Calculated properties

With r²SCAN, we obtain for a Ga atom (bonded to 4 O; 3.77 Å from the defect) at interstitial H (charge -1; as a hydroxyl; nearest metals Ga at 2.3 Å, In at 2.5 Å, In at 2.8 Å, In at 3.1 Å and In at 3.4 Å) in amorphous In-Ga oxide (In:Ga = 1:1) (remark: not checked against measurements; a learned potential made the glass; metals trap two of the electrons, and in HSE06 such forms are almost never as stable as charge +1; includes a lasting rearrangement of the glass; without the cell's charged background, about 0.2 eV higher per unit of positive charge; with the core hole its sign may differ) a Ga 1s XPS binding energy shift (initial-state approximation) referenced to the mean of all Ga sites in the defect-free film of 0.08 eV and a Ga 1s binding energy shift in the initial-state approximation, relative to the same atom without the defect of -0.17 eV.
Calculations on hydrogen interstitial (H_i) in a-In-Ga-Zn-O with In:Ga:Zn = 2:2:1 with DD-PBE0 (remark: a learned potential made the glass; not checked against measurements; some of its traps are shallow in r2SCAN, and may ionise in a larger cell) yield a spread (1σ) of the +1/-1 defect transition level over sites of 0.25 eV and a standard deviation among sites of the charge-state transition level (+1/-1), after any energetically downhill hop in either charge state of 0.25 eV.
Calculations on interstitial Ir in monoclinic HfO2 (P21/c) (net spin 1 μB at charge 0 and 0 μB at charge -1, in a metastable form at charge -1) with r2SCAN + one-dimensional multiphonon theory with HSE06 coupling (remark: one charge is never the lowest (negative U); from an extrapolated curve; near or past the s-wave limit, so it only shows fast capture; such values missed their lab check badly, and real capture can be far faster) yield a direct multiphonon-emission cross section for conduction-band electron capture at 300 K, q = 0 of 8.2e-14 cm².
With HSE06-D3(BJ)//r2SCAN+rVV10, we obtain for the reaction Cl* + H* → HCl(g) (recombinative desorption) at neighbouring atoms of two dimers in one row (Ge-Cl and Ge-H) on otherwise clean Ge(001)-2×1, strained by −1.5% in its plane (2.48 nm² cell) (remark: r2SCAN+rVV10 missed its lab check on barriers) a barrier height of 1.33 eV, an energy barrier of the reverse surface reaction, from adsorbed products of 0.04 eV and an overall activation energy, largest rise from any state to a later one, with desorption included of 1.69 eV.
Calculations on Al(N(CH3)2)3 adsorbed on Al-terminated θ-CuAl2(001) with rev-vdW-DF2 (remark: this method missed its lab check on binding energies) yield a harmonic ΔG_ads at 200 °C, 10 Pa of -1.16 eV, a harmonic ΔG_ads at 300 °C, 10 Pa of -0.86 eV and a harmonic ΔG_ads at 400 °C, 10 Pa of -0.55 eV.
With RPBE on r2SCAN+rVV10 geometries, we obtain for one Re atom on free-standing pristine monolayer 1T-SnS2 (remark: not checked against measurements; a trap on the path costs more to leave) a trans-sheet penetration energy barrier measured from the as-landed position of 1.53 eV.
With transition-state theory on rev-vdW-DF2//r2SCAN+rVV10, we obtain for ethanethiol adsorbed on bare (0001) face of ruthenium (1.01 nm² cell) (remark: this method missed its lab check on desorption) an Arrhenius activation energy E_a,des for desorption of the intact molecule, T = 250 °C of 1.60 eV, a log10 of the molecular desorption rate constant in s⁻¹ at 150 °C of -1.7, a log10 of the molecular desorption rate constant in s⁻¹ at 250 °C of 2.0, a log10 of the molecular desorption rate constant in s⁻¹ at 350 °C of 4.4 and a log10 of the molecular desorption rate constant in s⁻¹ at 450 °C of 6.2.
Calculations on the ligand transfer F* + BCl3 → Cl* + BFCl2, which hands Cl to a top Sn atom (originally bonded to 6 F) on SnF4(001) (1.65 nm² cell) with transition-state theory on RPBE//r2SCAN+rVV10 (remark: r2SCAN+rVV10 missed its lab check on barriers) yield a common logarithm of the reaction frequency per free site in s⁻¹ at 150 °C, gas supplied at 1 Torr of -15.1, a common logarithm of the reaction frequency per free site in s⁻¹ at 250 °C, gas supplied at 1 Torr of -12.1 and a common logarithm of the reaction frequency per free site in s⁻¹ at 350 °C, gas supplied at 1 Torr of -10.1.
Calculations on the gas-phase dissociative electron attachment e⁻ + Sb(CF3)2 → Sb(CF3) + CF3⁻ with ωB97M-V//ωB97X-D3(BJ) (remark: not checked against measurements) yield a minimum energy thermochemically required for the reaction at 0 K of 0.41 eV.
With optB88-vdW//rev-vdW-DF2, we obtain for the elementary step IrO(acac)* → IrO* + acac* over the Ir(111) slab (acac: acetylacetonate) (remark: the same calculation in rev-vdW-DF2 missed its lab check; DFT didn't follow the whole path; the saddle is mainly another motion than the bond's breaking) an E_a from the adsorbed reactant of 0.56 eV.
With rev-vdW-DF2//r2SCAN+rVV10, we obtain for the reaction SiCl3* → SiCl2* + Cl* (decomposition of an adsorbed fragment; the group's Cl moves to a surface Ge atom that is two bonds from its site, and its Si atom bonds to a surface Ge atom that is two bonds from its site) at the two atoms of one dimer (Ge-SiCl3 and Ge-Cl) on otherwise clean Si(001)-2×1, with its top layer of Ge (2.36 nm² cell) (remark: r2SCAN+rVV10 missed its lab check on barriers; a state with two lone dangling bonds may have a lower, spin-polarized form) a barrier height of 1.18 eV and a barrier for the reverse reaction of 0.64 eV.
Calculations on a neutral Cu atom interacting with a neutral Cs atom in vacuum (lowest electronic state found, relative to the separate atoms) with scalar-relativistic ωB97M-V (remark: not checked against measurements) yield a V(r = 0.8 Å) of 444.4 eV, a V(r = 0.9 Å) of 267.5 eV, a V(r = 1 Å) of 163.6 eV, a V(r = 1.1 Å) of 102.5 eV, a V(r = 1.2 Å) of 65.70 eV and a V(r = 1.3 Å) of 42.69 eV.
With B3LYP-D4/C-PCM, we obtain for Ge-Ge bond cleavage by HF in the germanium cluster model Ge(GeH₃)₂F-GeH₃ in water (3 further explicit waters, etchant at 1 mol/L, direct path with no adduct) (remark: this method missed its lab check; ωB97M-V's barriers for Ge and SiGe are far above those from measured etch rates) an increase in Gibbs energy at 25 °C across the pair of points setting the barrier in ωB97M-V of 155.9 kJ mol⁻¹.
Calculations on a C atom (in C3H9Si; bonded to 3 H and Si; one of 3 alike) of reacted SiHMe3 (split into C3H9FSi (with F from the slab, with no bond to the surface) and H (on Si)) on Si(100)-(2×1) with the dangling bond of every dimer atom saturated by one F (coverage 0.85 per nm²) with r2SCAN ΔSCF on r2SCAN+rVV10 geometries (remark: not checked against measurements; other products may be lower) yield a core-level C 1s binding-energy shift (relative to C bonded to 3 H and Si in gaseous SiHMe3) of 0.09 eV, an initial-state part of the C 1s shift (relative to C bonded to 3 H and Si in gaseous SiHMe3) of 1.04 eV and a final-state (screening) part of the C 1s shift (relative to C bonded to 3 H and Si in gaseous SiHMe3) of -0.95 eV.
With HSE06 on r2SCAN geometries, we obtain for R3m-phase InGaZnO₄ doped on the O site at H/(H + O) = 2.78 at.% (1.4×10²¹ H atoms/cm³) (crystal with Ga and Zn in separate layers, periodic array of neutral dopants, site beside 1 Ga and 3 Zn, at the undoped r2SCAN lattice, site symmetry m, no spin-orbit coupling) (remark: not checked against measurements) a valence-band shift ΔE_v relative to the undoped crystal, aligned at the host cores of -0.114 eV, an unfolded spectral weight of the valence band maximum of 74 %, a projection of the VBM state onto H of 0.1 %, a change in CBM energy due to doping, with the host atom cores as reference of 0.031 eV, an unfolded spectral weight of the conduction band minimum of 93 % and a H contribution to the conduction band minimum of 2.1 %.
With binary-encounter-Bethe (BEB) theory on Hartree-Fock orbitals with an ωB97M-V threshold, we obtain for gaseous AlMe2(dmae) (name: (2-dimethylaminoethoxo)dimethylaluminium) (remark: not checked against measurements) a total electron ionization cross section at 70 eV of 22.1 Å², a total electron ionization cross section at 100 eV of 21.7 Å², a total electron ionization cross section at 200 eV of 17.3 Å², a total electron ionization cross section at 500 eV of 10.2 Å² and a total electron ionization cross section at 1000 eV of 6.20 Å².
Calculations on a bilayer of WSSe (S-W-Se from the bottom) on MoSSe (Se-Mo-S from the bottom) in AbA CbC stacking (sites lettered from the bottom, anions in capitals, strained to a common lattice) with rev-vdW-DF2 with spin-orbit coupling (remark: not checked against measurements) yield an E_v(Γ) vs. top-surface vacuum level of -4.783 eV, a projected weight of the highest-energy valence band state on layer 1 from the bottom of 45 %, a projected weight of the highest-energy valence band state on layer 2 from the bottom of 55 %, a conduction band minimum at K relative to the top vacuum level of -3.853 eV, a layer-resolved CBM weight (layer 1, numbered bottom to top) of 100 % and a layer-resolved CBM weight (layer 2, numbered bottom to top) of 0.00 %.
With RPBE, we obtain for the Ru monomer on a monolayer of Nb strained pseudomorphically to Mo(110) (remark: the same calculation in r2SCAN+rVV10 missed its lab check on metal adatoms; the added element's arrangement is assumed) an E_b of the adatom relative to the free atom (negative = bound) of -5.783 eV.
Calculations on ethylenediamine adsorbed on bare Cu(111) (coverage 1.14 per nm², intact) with vdW-DF2 (remark: the same calculation in r2SCAN+rVV10 missed its lab check) yield an E_ads (negative for stable adsorption) of -0.80 eV.
With binary-encounter-Bethe (BEB) theory on Hartree-Fock orbitals with an ωB97M-V threshold, we obtain for gaseous TaH2 (name: tantalum dihydride) (remark: not checked against measurements; Hartree-Fock's electronic state may differ from DFT's; a ground state's spin is unsure) a total electron ionization (EI) cross-section maximum of 7.20 Å² and an electron kinetic energy at the ionisation cross-section peak (E_peak) of 55 eV.
Calculations on the gas-phase reaction B(OMe)3 + HF → BF(OMe)2 + MeOH with r2SCAN-D4//PBE0-D3(BJ) (remark: not checked against measurements) yield a reaction enthalpy ΔH_r at T = 298 K of -14.3 kJ mol⁻¹.
With DD-PBE0 on HSE06 geometries, we obtain for F on O's site next to Li on Zn's site in InGaZnO4 (P2/m) (Ga and Zn ordered in rows, charge +1, spin 1/2, on the O site with 3 In and 1 Zn at a mean 2.12 Å, about Cs symmetry, nucleus: Zn with 4 O at 1.93 to 1.98 Å, 2.53 Å from the atom with the most spin) (remark: the isotropic part lacks core polarization) a ⁶⁷Zn Fermi contact parameter a of -18.0 MHz and a b(⁶⁷Zn) (hyperfine convention A∥ = a + 2b) of 2.20 MHz.
With GGA-PBEsol, we obtain for the body-centred cubic W(110) / O / body-centred cubic W(110) stack with O at 28.2 × 10¹⁴ cm⁻² (listed from the bottom up, close-packed rows parallel) (remark: the same calculation in r2SCAN missed its lab check; an idealized interface; a small or negative work is unsure; a lower structure may exist) a separation energy per unit area at the weakest plane of 0.00 J m-2.
Calculations on the dissociation of Ti(CH₃)* into Ti(CH₂)* and H* on the Si-terminated TiSi(210) surface (lattice parameters b < c < a) with rev-vdW-DF2 (remark: this method missed its lab check) yield an E_a from the adsorbed reactant of 1.02 eV.
With RPBE-D3//r2SCAN+rVV10, we obtain for SiH₄ on GaAs(110) where each outermost Ga holds one OH and each outermost As holds one H (coverage 0.74 per nm², intact) (remark: not checked against measurements; the surface is metastable, as it has a lower form) an E_ads (negative for stable adsorption) of -0.22 eV.
Calculations on dangling bond on a silicon atom with two nitrogen and one oxygen nearest neighbors, in the vicinity of the Si₄O₅N₂/Si(001) interface (4.1 Å into the amorphous Si4O5N2 from interface 1, total charge 0, reaction: Si-H → bare Si + H on a nearby anion) with RPBE + transition-state theory with a kT/h prefactor (remark: one path at one site in one model; an end point may not be fully relaxed; more than one step, with one saddle converged; not checked against measurements) yield a log10 k_r (s⁻¹, ZPE-corrected, T = 125 °C) of -0.4 and a log10 k_r (s⁻¹, ZPE-corrected, T = 400 °C) of 5.3.
With HSE06-D3(BJ)//r2SCAN+rVV10, we obtain for the reaction [CHO2]* + Ru(tmm)(CO)3 → [CHO2]Ru(tmm)(CO)2* + CO (Ru(tmm)(CO)3 = tricarbonyl(trimethylenemethane)ruthenium) at a full inhibitor layer of HCOOH (bound by HCOOH + OH* → CHO2* + H2O; 1.4 per nm²), less one molecule per cell, on methylated amorphous SiO₂ with 2.8 × 10¹⁴ Si-CH₃/cm² and 1.4 × 10¹⁴ OH/cm² (SiOCH model) (1.45 nm² cell) (remark: not checked against measurements; from a constrained structure, not a true saddle; one patch of a glass that a learned potential made; the slab may have a lower form) a transition-state level, with the zero of energy at the separated reactants of 1.39 eV and an E_TS − E_IS, with the adsorbed state as initial state (IS) of 1.98 eV.
Calculations on tricarbonyl(2,3-dimethylbutadiene)ruthenium adsorbed on β-Si3N4(0001) with 6.0 NH2 and 6.0 NH per nm² (coverage 0.67 per nm², intact) with RPBE-D3//r2SCAN+rVV10 (remark: not checked against measurements) yield an E_ads (negative for stable adsorption) of -0.62 eV.
Calculations on the aqueous cleavage of the Si-N bond of Si(OPO(OH)2)(OH)2-NHSiH3 (a cluster model of nitride in phosphoric acid) by water (helped by H3PO4) (3 further explicit waters, etchant at 1 mol/L, associative path) with r2SCAN-D4/SMD//B3LYP-D4 (remark: this method missed its lab check) yield a ΔG_RC relative to isolated reactants (T = 25 °C) of -15.9 kJ mol⁻¹, an activation free energy from the separated reactants to the first transition state (Si–O bond formation) at 25 °C of 5.8 kJ mol⁻¹, a relative Gibbs energy of intermediate 1 (adduct, 25 °C, separated reactants = 0) of -15.3 kJ mol⁻¹, a Gibbs free energy of the second intermediate (adduct) relative to the separated reactants at 25 °C of -19.6 kJ mol⁻¹, a ΔG(TS3, Si–N cleavage) vs. separated reactants at 25 °C of -9.8 kJ mol⁻¹ and a ΔG_PC relative to isolated reactants (T = 25 °C) of -80.2 kJ mol⁻¹.
Calculations on the ligand transfer O* + SOCl2 → O-SOCl* + Cl*, which hands Cl to a top Mo atom (originally bonded to 6 O) on bare α-MoO3(010) (1.29 nm² cell) with rev-vdW-DF2//r2SCAN+rVV10 (remark: not checked against measurements; a lower path may exist; the slab may be too thin) yield a forward activation barrier starting from the adsorbed reactant of 1.76 eV, a relative energy of the transition state, with the separated reactants as zero of 1.55 eV, a reverse activation barrier, E_a,rev of 0.25 eV and an overall energy barrier (largest energy rise from any state to any later state) of 1.76 eV.
With r2SCAN+rVV10, we obtain for the reaction Ru(tmm)(CO)3 → Ru(tmm)(CO)2* + CO* (with further changes of bonds; Ru(tmm)(CO)3 = tricarbonyl(trimethylenemethane)ruthenium) on bare C54-TiSi2(001) (1.57 nm² cell) (remark: this method missed its lab check on barriers; a higher saddle may lie on the way; other bonds change too; the slab has a lower form) an E_TS − E_IS, with the adsorbed state as initial state (IS) of 0.59 eV and a transition-state level, with the zero of energy at the separated reactants of -2.39 eV.
With PBEsol on HSE06 geometries, we obtain for a Zn vacancy defect (Vac_Zn) in wurtzite ZnO (charge +1, spin 3/2, about C3v symmetry, nucleus: Zn with 4 O at 1.91 to 2.00 Å, 3.29 Å from the atom with the most spin, mean of 3 alike) a C_Q(⁶⁷Zn) of -10.3 MHz and a net unpaired spin inside the atomic Voronoi polyhedron of 0.014 electrons.